Computed values

## amorphous InGaZnO₄ with a surface OH density of 6.9 nm⁻², N atom (bonded to 2 C and Ta; one of 2 alike) of intact adsorbed Ta(NMe2)5, adsorbate coverage of 0.86 per nm²
r2SCAN ΔSCF on r2SCAN+rVV10 geometries results
remark: not checked against measurements; one small patch, and a learned potential made the glass; the surface is metastable, as it has a lower form; at best metastable, as a reacted form is lower
N 1s core-level shift vs. N bonded to 2 C and Ta in gas-phase Ta(NMe2)5, averaged over 5 such atoms: -0.79 eV
ΔEIS(N 1s) relative to N bonded to 2 C and Ta in gaseous Ta(NMe2)5, averaged over 5 such atoms: 0.20 eV
ΔEFS(N 1s) relative to N bonded to 2 C and Ta in gaseous Ta(NMe2)5, mean over 5 such atoms: -0.99 eV

## clean W(110) surface, C atom (bonded to H and 2 C, and to 2 W of the surface) of intact adsorbed Ru(EtCp)2, adsorbate coverage of 0.88 per nm²
r2SCAN on r2SCAN+rVV10 geometries results
remark: partly dissociated, with a bond stretched by over 18%
C Bader charge (ground state): -0.33 e

## Zn2SnO4 (P4122) with Ce on 3.12% of the Zn sites (7.7×10²⁰ cm⁻³), periodic array of neutral dopants, site beside 4 O, at the undoped r2SCAN lattice, no spin-orbit coupling
TASK on r2SCAN geometries results
remark: the same calculation in HSE06 missed its lab check; the relaxation didn't fully converge
rigid-band blue shift of the absorption edge of the undoped host at the same electron density: 0.881 eV
electron effective mass from the plasma frequency (undoped host, rigid bands, same n): 0.416 m_0
unscreened Drude plasma frequency of the pure host with equivalent rigid-band electron doping: 1.60 eV

## ferroelectric orthorhombic hafnium oxide, F atom occupying an O lattice site paired with an Al atom occupying a Hf lattice site (FO–AlHf), charge -1, spin 1/2, on the O site with 3 Hf at a mean 2.10 Å, about C1 symmetry, nucleus: Hf with 7 O at 2.04 to 2.27 Å, 5.94 Å from the atom with the most spin
PBEsol on HSE06 geometries results
remark: this charge is never the stable one; the electron may be partly the host's own
Voronoi spin population of the atom: 0.004 electrons

## gas-phase protolysis B(CH3)3 + CH3C(O)OH → B(CH3)2(OC(CH3)(O)) + CH4
transition-state theory with Eckart tunneling on r2SCAN-D4//ωB97X-D3(BJ) results
remark: the same calculation in ωB97M-V missed its lab check on rates
log10 k at 100 °C (high-pressure limit, k in cm³ molecule⁻¹ s⁻¹): -17.7
log10 k at 200 °C (high-pressure limit, k in cm³ molecule⁻¹ s⁻¹): -17.2
log10 k at 300 °C (high-pressure limit, k in cm³ molecule⁻¹ s⁻¹): -16.9
log10 k at 400 °C (high-pressure limit, k in cm³ molecule⁻¹ s⁻¹): -16.6

## the reaction Rh(C2H4)2(acac)(g) + 47/6 O3(g) → Rh(s) + 9 CO2(g) + 15/2 H2O(g), acac: acetylacetonate
r2SCAN+rVV10//rev-vdW-DF2 results
remark: this method missed its lab check, putting depositions too far uphill
reaction energy without zero-point or thermal corrections: -62.74 eV
thermodynamic driving force as ΔG of reaction at 200 °C, each gas at 1 bar: -67.48 eV
thermodynamic driving force as ΔG of reaction at 300 °C, each gas at 1 bar: -68.53 eV
thermodynamic driving force as ΔG of reaction at 400 °C, each gas at 1 bar: -69.55 eV

## Ge(100)-(2×1):H with one H bonded to each Ge of every dimer, band of the skeletal bend at N bonded to two C and Hf (mixed with the torsion of CH3 bonded to C; skeletal bend at Hf bonded to Ge and three N; the lower in wavenumber of 2 such; one mode per cell) at the reacting site after the step Ge-H* + Hf(NEtMe)4 → Ge-Hf(NEtMe)3* + HNEtMe, cell area 1.3 nm²
GGA-PBEsol results
remark: not checked against measurements; the product may have lower forms; rough, from few k-points
in-plane IR intensity per cell (x + y): 14 km/mol

## aluminum nitride (AlN) in P6₃mc, #186, ordered alloy with bismuth at a site fraction x = 1/8 on the nitrogen sublattice, wurtzite phase, neutral Al₈N₇Bi cell with P3m1 symmetry, under uniaxial tensile stress in the [0001] direction
r2SCAN meta-GGA results
strain energy at 10% tensile strain: 99.2 meV per atom

## homogeneous gas reaction in which WH₂(O)F₂ and BH₃ swap ligands to yield WH₃(O)F and BH₂F
ωB97X-D3(BJ) results
entropy of the singlet transition state for step 2 of 2 relative to the separated reactants at 298 K and 1 bar: -160.5 J/(mol K)
ZPE contribution to ΔH‡ referenced to infinitely separated reactants (singlet channel, step 2 of 2): 16.8 kJ mol⁻¹

## tetragonal strontium titanate, Tc atom occupying a Ti lattice site (TcTi), charge +3, atom: Ti with 6 O at 1.93 to 2.00 Å, 5.5 Å from the defect
r2SCAN meta-GGA results
net Bader charge on Ti in the ground state: 2.31 e
defect-induced change in the Bader charge on titanium: 0.02 e

## beryllium selenide (BeSe) in F4̄3m, #216, tensile loading in the [110] direction, uniaxial stress state
RPBE results
remark: not checked against measurements
engineering strain at the peak of the tensile stress–strain curve: 25 %

## Si₀.₅Ge₀.₅(100)(2×1) surface with one hydrogen atom bonded to each end of every dimer, C atom (in C5H9O2; bonded to 3 H and C; one of 2 alike) of reacted acetylacetone (enol) (turned into C5H9O2 (with H from the slab, on Si)), adsorbate coverage of 0.82 per nm²
HSE06 ΔSCF on r2SCAN+rVV10 geometries results
remark: not checked against measurements; one random arrangement of the alloy; other products may be lower
core-level shift of C 1s with respect to the C bonded to 3 H and C in gaseous acetylacetone, averaged over 2 such atoms: -1.86 eV

## amorphous InGaZnO_x (In/Ga/Zn molar ratio 5/1/6), Zn atom (bonded to 3 O; to 4 O without the defect; 1.63 Å from the defect) at an O vacancy (charge 0; the missing O was bonded to 1 In, 1 Ga and 2 Zn; nearest metals Ga at 1.4 Å, Zn at 1.6 Å, Zn at 1.7 Å, In at 2.7 Å and Zn at 3.3 Å)
r2SCAN meta-GGA results
remark: not checked against measurements; a learned potential made the glass; with the core hole its sign may differ
Zn 1s BE shift (initial state only) vs. mean Zn BE of the defect-free film: 1.21 eV
change in the atom's initial-state Zn 1s binding energy on introducing the defect: 0.95 eV

## the reaction Ru(chd)(CO)3* → Ru(chd)(CO)2* + CO* on Al-terminated RuAl(100) precovered with 1.9 CH3CH(CH2)CH3 per nm², 1.61 nm² cell, chd: 1,3-cyclohexadiene
harmonic transition-state theory on RPBE//rev-vdW-DF2 results
remark: DFT didn't follow the whole path; may be too fast, as any rise to the separated fragments isn't counted; the reactant is unbound in this method, so this means little
log10 of the forward rate constant in s⁻¹ at 200 °C: 4.7
log10 of the forward rate constant in s⁻¹ at 300 °C: 6.1
log10 of the forward rate constant in s⁻¹ at 400 °C: 7.0

## step 1,3-cyclohexadiene* → cyclo[CH₂CHCHCHCHCH]* + H* on Ru(0001) bearing a precoverage of 5.9 CH₃ per nm², 1.02 nm² cell, chd: 1,3-cyclohexadiene
harmonic transition-state theory on r2SCAN+rVV10//rev-vdW-DF2 results
remark: the same calculation in rev-vdW-DF2 missed its lab check on clean surfaces' barriers; may be too fast, as any rise to the separated fragments isn't counted
log10 of the forward rate constant in s⁻¹ at 200 °C: 11.1
log10 of the forward rate constant in s⁻¹ at 300 °C: 11.5
log10 of the forward rate constant in s⁻¹ at 400 °C: 11.8

## Ta₅N₆ in P6₃/mcm, #193, interstitial Mo (Moᵢ) diffusion
r2SCAN meta-GGA results
net atomic charge of Mo from Bader analysis, lowest-energy state: 1.18 e
magnetic moment of Mo in the lowest-energy state: 0 μB
relaxation volume Ω_rel of the lowest-energy state: 7.7 Å³
d_min(Mo-N) in the lowest-energy configuration: 2.13 Å
d_min(Mo-Ta) in the lowest-energy configuration: 2.69 Å

## m-zirconia, O vacancy paired with a Sr atom occupying a Zr lattice site (VO–SrZr), charge -1, spin 1/2, on the O site with 3 Zr at a mean 2.09 Å, about C1 symmetry, nucleus: O with 3 Zr at 2.07 to 2.15 Å, 2.15 Å from the atom with the most spin
HSE06 hybrid DFT results
isotropic hyperfine parameter a for ¹⁷O: -6.01 MHz
anisotropic part b of the ¹⁷O hyperfine interaction (A∥ = a_iso + 2b): -2.38 MHz
Voronoi spin population of the atom: 0.036 electrons
PAW-sphere s spin population of the atom: 0.001 electrons
p-orbital spin population in the atom's PAW sphere: 0.009 electrons

## the aqueous oxidation of the Si-H bond of SiH2(SiH3)-H (a cluster model of silicon) by peracetic acid, 3 further explicit waters, etchant at 1 mol/L, one-step oxidation
ωB97M-V/SMD//B3LYP-D4 results
remark: this method missed its lab check
ΔG‡ at 25 °C (maximum rise in G from the reactants or any prior minimum): 141.8 kJ mol⁻¹
log10 of the per-bond transition state theory rate in s⁻¹ at 25 °C in 1 M etchant: -12.1
log10 of the bimolecular Eyring rate constant per bond (L mol⁻¹ s⁻¹, 25 °C, dilute limit): -12.1

## (0001) surface of β-Si₃N₄ bearing 6.0 NH₂ and 6.0 NH per square nanometer, band of the scissor of NH2 bonded to Ru and Si (one mode per cell) at the reacting site after the step Ru(dmbd)(CO)3 → Ru(dmbd)(CO)2* + CO (dmbd = 2,3-dimethylbutadiene), cell area 1.5 nm²
GGA-PBEsol results
remark: not checked against measurements; the product may have lower forms
integrated IR absorption intensity per cell, polarised along the surface normal: 1.4 km/mol

## hexagonal lanthanum oxide in P3̄m1, #164, O self-interstitial (Oᵢ), charge 0, at a 6-fold site of O, Ci but nearly C2h symmetry, local vibrational mode: the only one, mainly a stretch of O-O
PBEsol at r2SCAN's lattice results
remark: its lab check passed, but had no case like this
ν_harm: 912 cm-1

## clean β-Ga₂O₃(010) surface, O atom (bonded to C, and to Ga of the surface; O-C 1.17 Å, O-surface Ga 2.17 Å) of intact adsorbed Mo(CO)6, adsorbate coverage of 0.73 per nm²
HSE06 ΔSCF on r2SCAN+rVV10 geometries results
remark: its lab check passed, but had no case like this; the surface is metastable, as it has a lower form
O 1s binding energy (referenced to the vacuum level of the adsorbate-free surface, calibrated to one measured line): 539.59 eV
XPS chemical shift of O 1s from the substrate component: 3.30 eV

## amorphous InGaZnO_x (In/Ga/Zn molar ratio 2/1/3), O atom (neighbours Zn at 1.99 Å (which has 4 O), Zn at 2.04 Å (4 O), Zn at 2.06 Å (4 O), In at 2.21 Å (5 O); 3.72 Å from the defect) at interstitial H (charge -1; as H on metal; nearest metals Zn at 1.7 Å, Zn at 1.7 Å, Zn at 2.5 Å, Zn at 2.7 Å and In at 3.0 Å)
r2SCAN meta-GGA results
remark: not checked against measurements; a learned potential made the glass; usually not the lowest form at this charge; includes a lasting rearrangement of the glass; without the cell's charged background, about 0.2 eV higher per unit of positive charge; with the core hole its sign may differ
O 1s BE shift (initial state only) vs. mean O BE of the defect-free film: 0.66 eV
change in the atom's initial-state O 1s binding energy on introducing the defect: 0.51 eV

## NbSi₂(101̄2) slab with one Zr atom substituted at the Nb site 3.3 Å below its Si-terminated surface
rev-vdW-DF2 results
remark: this method missed its lab check on pure metals
substitutional formation energy E_form (Zr supplied by solid zirconium, Nb removed to solid niobium): 0.01 eV
segregation energy ΔE_seg referenced to a like site 4.1 Å beneath the surface (negative values favour this site): -0.12 eV

## Rh at the Σ19 (116)[11̄0] symmetric tilt grain boundary in bcc Mo, solute on the Mo site 0.9 Å away from the interface plane, boundary area of 0.61 nm² per solute atom
r2SCAN meta-GGA results
remark: this method missed its lab check
segregation energy relative to a substitutional site in bulk Mo (negative = favorable segregation): -1.23 eV